formula  functional  remark  result
80.2SiO2–7Y2O3–12.8SrO glass (mol%)  r2SCAN with HSE06's shift  a learned potential made the glass  calculated Tauc band gap 6.67 eV; refractive index at 633 nm 1.575
melt-quenched amorphous (PbO)0.667(Ta2O5)0.333  DFT-r2SCAN  a learned potential made the glass  total dielectric constant (electronic + ionic) 22.4
melt-quenched amorphous Sn13Se87 (at.%)  DFT-r2SCAN  a learned potential made the glass  total dielectric constant (electronic + ionic) 9.38
amorphous Ge42Ga23Se35  r2SCAN with HSE06's shift  a learned potential made the glass; this method failed a lab check: Tauc gap, between like materials  calculated Tauc band gap 0.707 eV